Calculated properties

DFT-r2SCAN run on SrPt2ZnSi2 (P-3m1) finished: volume = 18.6 Å3/atom